compound	space group	case	functional	remark	result
hexagonal WSi2	P6222	-0.8% uniaxial strain along [11-20]	r2SCAN	-	ΔE vs. the undeformed cell 1.128 meV/atom; axial stress under uniaxial loading (tensile positive) -3.410 GPa
KRhS2	R-3m	-	TASK	-	mh* (harmonic average over directions) 1.661 m0
ZrSn2	Fddd	-	HSE06	-	mean density of states in a window of roughly ±0.2 eV centred on EF 0.303 states/eV per atom
Zn3CdTe4	Amm2	-	PBEsol	without LO-TO splitting	highest optical phonon frequency at Γ 189 cm-1